Calculated properties

orthorhombic SrYCuSe<sub>2</sub>S (space group Cmcm) was studied in r2SCAN + spin-orbit coupling, where its valence split off energy equals 0.10 eV, its valence spin splitting equals 0.00 meV, its valence spin splitting coefficient α equals 0.00 eV Å, its conduction spin splitting equals 0.00 meV and its conduction spin splitting coefficient α equals 0.00 eV Å.